DFT results

| compound | space group | theory | result | measured |
|---|---|---|---|---|
| Li3As | P63/mmc | r2SCAN | ρ 2.49 g/cm³; cohesive energy Ec 2.72 eV/atom | density = 2.45 g/cm³ (Na3As type, X-ray density) |
| BaAl4O7 | Pmn21 | r2SCAN | ρ 3.66 g/cm³; formation energy with respect to competing phases 38 meV atom⁻¹; cohesive energy Ec 6.31 eV/atom | - |
| K3BaTcSb3F24 | Pmm2 | r2SCAN | ρ 3.66 g/cm³; formation energy with respect to competing phases 29 meV atom⁻¹; cohesive energy Ec 4.06 eV/atom | - |
| LaCo | Cmcm | r2SCAN | ρ 6.53 g/cm³; cohesive energy Ec 4.30 eV/atom; density of states at the Fermi energy 0.329 per eV per atom | - |